When TaTiFeO6 (P42nm, no. 102) is calculated with r2SCAN+U, the shear modulus is 109 GPa and the Young's modulus is 281 GPa. When KNbO3 (Pm-3m) is calculated with DFT (r2SCAN), the shear modulus is 125 GPa and the Young's modulus is 310 GPa. When Ru14CoMn (P4/mmm, no. 123) is calculated with DFT (r2SCAN), the shear modulus is 168 GPa and the Young's modulus is 422 GPa. When TaHoN2 (Pnma, no. 62) is calculated with DFT (r2SCAN), the shear modulus is 158 GPa and the Young's modulus is 389 GPa. When InRhAu2 (P4/mmm, no. 123) is calculated with DFT (r2SCAN), the shear modulus is 54 GPa and the Young's modulus is 146 GPa. When CoTaSi (Pnma, no. 62) is calculated with r2SCAN+rVV10, the shear modulus is 154 GPa and the Young's modulus is 385 GPa. When Y3AsTe2 (C2/m, no. 12) is calculated with r2SCAN+rVV10, the shear modulus is 41 GPa and the Young's modulus is 103 GPa. We ran DFT (r2SCAN) on Ga3CuHf3 (C2/m, no. 12) and found that its shear modulus is 77 GPa and its Young's modulus is 195 GPa.